DFT results

With PET-OMat-S (machine-learned potential), we obtain for Ti$_{2}$Zn in P-62m an energy of formation of -0.03 eV per atom.
Calculations on B$_{3}$AlNSb$_{3}$ in R3m with vdW-DF-cx (remark: doubtful: it includes the strain energy of another functional's geometry) yield an energy of formation of 0.63 eV per atom.
Calculations on Li3AgTe in P63/m with rev-vdW-DF2 (remark: doubtful: it includes the strain energy of another functional's geometry) yield an energy of formation of -0.49 eV per atom.
Calculations on CuInPd in P2$_{1}$/m with r2SCAN+SOC yield an energy of formation of -0.32 eV per atom.
With PET-OMat-S (machine-learned potential), we obtain for LuNi$_{2}$Si$_{2}$ in I4/mmm an energy of formation of -0.83 eV per atom.
With PBEsol, we obtain for TaAu$_{3}$ in Pmmn an energy of formation of -0.07 eV per atom.
Calculations on Rb$_{3}$SbF$_{6}$ in R3 with PBEsol yield an energy of formation of -2.61 eV per atom.
With r2SCAN+D3(BJ), we obtain for Y$_{2}$TiNbGe$_{2}$ in P-4m2 an energy of formation of -0.80 eV per atom.